O3VZn (space group R-3, rhombohedral)
functional: r²SCAN
formation energy per atom: -2.2 eV/atom

ScTiPbN (space group P-3m1)
functional: TPSS
density of states N(E) averaged over approximately EF ± 0.2 eV: 0.459 states/eV per atom

LiTaRhTl (space group F-43m)
functional: BLYP
effective mass of electrons: 2.84 mₑ

AsCs2Mg4Na2Sb3 (space group I4mm, tetragonal)
functional: PET-OMAD-S (machine-learned potential)
elastic constant C44: 4.69 GPa
Voigt-Reuss-Hill Poisson ratio ν_VRH: 0.275
longitudinal acoustic velocity (polycrystalline average): 2.864 km/s
polycrystalline transverse sound velocity: 1.597 km/s
Debye temperature from elastic constants: 166.3 K

BrCl5Cs2Ni (space group I4mm, tetragonal)
functional: GGA-PBEsol
remark: doubtful
directionally averaged hole effective mass (harmonic mean): 1.486 mₑ

CSe2 (space group Cmce), at 0.5 GPa
functional: HSE06+D3
average volume per atom: 30 Å3/atom

TiMn2Fe5 (space group I4/mmm), -1.5% biaxial strain in the (001) plane
functional: GGA-PBEsol
remark: doubtful: it relaxed to a cell whose proportions differ from the given one's by over 8%
density of states N(E) averaged over approximately EF ± 0.2 eV: 1.027 states/eV per atom
DOS spin polarization near EF: -9.72 %
maximum site-projected spin moment: 1.444 μ_B
strain energy Es: 6.028 meV atom⁻¹
⟨σ∥⟩ (tension positive): -6.227 GPa

TiNbSi4 (space group C2/m), +3% biaxial strain in the (001) plane
functional: GGA-PBEsol
density of states N(E) averaged over approximately EF ± 0.4 eV: 0.447 states/eV per atom
strain energy Es: 18.51 meV atom⁻¹
⟨σ∥⟩ (tension positive): 6.782 GPa